First-principles data

With vdW-DF3-opt2, we obtain for titanium iridium phosphide (TiIrP) [F-43m] a volumetric mass density of 9.37 g cm⁻³ and a ΔE vs. competing phases of 138 meV per atom.

Calculations on LiPd2Cd intermetallic [P4/mmm] with r2SCAN meta-GGA yield a ρ(300 K) for 8 nm × 8 nm wire from r2SCAN of 14.2 μΩ cm.

With r2SCAN+rVV10, we obtain for RaTaN2 [P4/nmm] a net magnetization of 0.00 μB per atom.

With r2SCAN+rVV10 with independent particles and HSE06's gap, where absorption reaches 1 per μm, we obtain for ClInSb2Se4 [C2/m] (remark: by direct transitions alone, 0.38 eV above the indirect gap) a photon energy at which the absorption coefficient reaches 1 μm⁻¹ of 1.93 eV.